Mn3Pt5 [No. 10], +0.5% biaxial strain in the (001) plane / GGA-PBEsol / density of states within about 0.4 eV of the Fermi level 0.684 states/eV per atom / largest spin moment on one atom 3.629 μB / energy relative to the unstrained cell 0.787 meV/atom / mean in-plane stress, positive in tension 1.825 GPa
VO2 [Cmcm], +0.75% biaxial strain in the (001) plane / GGA-PBEsol / density of states within about 0.4 eV of the Fermi level 0.428 states/eV per atom / spin polarisation near the Fermi level 83.23 % / largest spin moment on one atom 1.570 μB / energy relative to the unstrained cell 0.753 meV/atom / mean in-plane stress, positive in tension 1.825 GPa